Calculated properties

non-crystalline Ga-Zn oxide of metal composition Ga:Zn = 5:1, Ga atom (with a share of the trapped electrons; neighbours O at 1.87, 1.90 and 1.91 Å; nearest metal Ga at 2.65 Å; 1.56 Å from the defect) at an O vacancy (charge 0; the missing O was bonded to 3 Ga; nearest metals Ga at 1.5 Å, Ga at 1.6 Å, Ga at 2.2 Å, Ga at 3.1 Å and Zn at 3.5 Å) by r²SCAN ΔSCF (remark: not checked against measurements; a learned potential made the glass) → core-level Ga 2p binding-energy shift (relative to its element's mean in the defect-free film) -1.03 eV